Calculated properties

HSE gives a (110)-oriented surface of L21 ScNi2Al (6.3 Å slab) a vacuum work function of 4.08 eV.

vdW-DF3-opt1 gives a (100)-oriented surface of ScCuSSe (C2/m) (6.2 Å slab) a valence band maximum below the vacuum level of 4.87 eV.

r²SCAN gives a neutral Pu vacancy (V_Pu) in fcc PuH2 (in the hydrogen-rich limit, using a cell of 24 atoms) (remark: not the ground state) a formation energy E_f of 0.52 eV.

HISS gives MgFe4Sn6 (I-42m) a theoretical Eg of 0.00 eV.

TM predicts that a neutral C vacancy (next to 2 C) in YC2 (C2/m) (24-atom cell, Y-rich) (remark: doubtful: it includes the strain energy of another functional's geometry) has a formation energy E_f of 0.93 eV.

HSE predicts that NiTeO (P4/nmm) (remark: doubtful: it relaxed to a cell whose proportions differ from the given one's by over 8%) has a density of states within about 0.4 eV of the Fermi energy of 0.110 states/eV per atom.

r²SCAN-L gives a substitutional Hf impurity at the W site (Hf_W) in Ta2WN3 (P3) (1/6 substitution) a density of states within about 0.4 eV of the Fermi energy of 0.326 states/eV per atom.

GGA-PBEsol gives SrMg2In9 (P4/mmm) a density of states within about 0.4 eV of the Fermi energy of 0.454 states/eV per atom.

HSE gives a (110)-oriented surface of PbCO2Cl (C2/m) (8.3 Å slab) an EA of 3.02 eV.

DFT-LDA predicts that a (11-20)-oriented surface of In2Al2AsSb3 (P3m1) (11.0 Å slab) has a valence band maximum below the vacuum level of 4.92 eV.

r²SCAN gives InGaP2 (Cm) a static dielectric constant of 12.3.

GGA-PBEsol gives a (110)-oriented surface of ordered CoGa0.2Al0.8 (P4/mmm) (8.0 Å slab) a surface energy γ of 2.30 J m-2.

r²SCAN gives Ag4In2SbAsSe8 (Cm) an electron effective mass m* of 0.50 m0.

r²SCAN gives O substituting for Cl in Ba2NCl (R-3m) (25% O) an a-axis lattice constant of 4.109 Å, a lattice parameter c of 22.06 Å, a doped-site bond distance d_avg, averaged over the 6 nearest neighbours of 3.112 Å and a per-atom volume change ΔV/V0 of -1.792 %.

r²SCAN gives Hf2TiSnZn2N2 (Amm2) a density of states within about 0.4 eV of the Fermi energy of 0.501 states/eV per atom.

GGA-PBEsol predicts that a (11-20)-oriented surface of Rh3Co4 (R3m) (3.9 Å slab) has a magnetic moment of 1.14 μB/atom.